Computed values

FeO in C2/c, #15
functional: r²SCAN
largest altermagnetic splitting between spin-up and spin-down bands: 1.93 eV
average altermagnetic spin splitting: 0.731 eV
energy gain of the most stable altermagnetic configuration over the lowest non-altermagnetic one: 45.0 meV per magnetic atom

NaMnCl₃ in P6₃22, #182
functional: r²SCAN+U
largest altermagnetic splitting between spin-up and spin-down bands: 0.23 eV
average altermagnetic spin splitting: 0.033 eV
energy gain of the most stable altermagnetic configuration over the lowest non-altermagnetic one: 6.4 meV per magnetic atom